Task: estimate the PBEsol result for BaHg (space group No. 221).
Answer: electronic density of states near the Fermi level (within about 0.4 eV) 0.679 states/eV per atom

Task: estimate the PBEsol result for SnGe₂N₄ (space group No. 74).
Answer: unit cell dimension a 6.011 Å, unit-cell parameter b 6.049 Å and c 8.504 Å

Task: estimate the PBEsol result for FeAs₄(001) surface (space group No. 15) (8.9 Å thick) (remark: doubtful).
Answer: mean NN distance 2.293 Å, z_max − z_min of the slab's atomic positions 6.861 Å and minimum nearest-neighbour distance 2.209 Å

Task: estimate the r2SCAN result for a gallium dopant on a silicon site in Mo₅B₂Si (space group No. 69) (substituted fraction x = 1/4) (remark: doubtful: it includes the strain energy of another functional's geometry).
Answer: ΔE_sub 0.89 eV